Task: estimate the r2SCAN+rVV10 result for CsKI2 (space group Fm-3m, no. 225).
Answer: volume 43 Å³ per atom